Al2NP [#160] / HSE06 / mean atomic volume 14.9 Å3/atom